Simulation summary

compound, case, method, remark, result
the gas-phase ligand exchange SiH(CH3)2(N(CH3)2) + AlH3 → SiH2(CH3)(N(CH3)2) + AlH2(CH3), -, transition-state theory with Eckart tunneling on r2SCAN-D4//ωB97X-D3(BJ), not checked against measurements, base-10 logarithm of the limiting high-pressure rate constant k∞ in cm³ molecule⁻¹ s⁻¹ at 100 °C -20.5; base-10 logarithm of the limiting high-pressure rate constant k∞ in cm³ molecule⁻¹ s⁻¹ at 200 °C -19.3; base-10 logarithm of the limiting high-pressure rate constant k∞ in cm³ molecule⁻¹ s⁻¹ at 300 °C -18.4; base-10 logarithm of the limiting high-pressure rate constant k∞ in cm³ molecule⁻¹ s⁻¹ at 400 °C -17.8
a-InGaZnO (In:Ga:Zn = 2:3:1), "O atom (bonded to 2 In and 1 Ga at 1.81 to 2.13 Å), defect-free, quenched sample 6", HSE06 on r2SCAN geometries, such values missed their lab check; a learned potential made the glass, electric quadrupole coupling constant C_Q of the O-17 nucleus 5.52 MHz
zincite (zinc oxide), "Li(Zn)-v(O) complex, charge 0, spin 1/2, about Cs symmetry, nucleus: O with 4 Zn at 1.93 to 1.99 Å, 4.56 Å from the atom with the most spin", r2SCAN on HSE06 geometries, this charge is never the stable one, ¹⁷O NQCC -0.98 MHz; site spin magnetisation (Voronoi-cell integration) 0.018 electrons
gaseous MoCl5(NHtBu), name: (tert-butylamido)pentachloromolybdenum, binary-encounter-Bethe (BEB) theory on G0W0 levels//ωB97X-D3(BJ), not checked against measurements, electron-impact ionisation rate coefficient for Maxwellian electrons at kT = 2 eV 8e-16 m³/s; electron-impact ionisation rate coefficient for Maxwellian electrons at kT = 3 eV 7.2e-15 m³/s; electron-impact ionisation rate coefficient for Maxwellian electrons at kT = 5 eV 4.9e-14 m³/s; electron-impact ionisation rate coefficient for Maxwellian electrons at kT = 10 eV 2.6e-13 m³/s